First-principles data

Calculations on the isolated neutral Al–Hg diatomic system (lowest electronic state found, relative to the separated-atom limit) with scalar-relativistic MP2 (remark: not checked against measurements) yield an interaction energy (0.6 Å apart) of 856.6 eV, an interaction energy (0.7 Å apart) of 513.1 eV, an interaction energy (0.8 Å apart) of 323.0 eV, an interaction energy (0.9 Å apart) of 207.2 eV, an interaction energy (1 Å apart) of 131.7 eV and an interaction energy (1.1 Å apart) of 84.42 eV.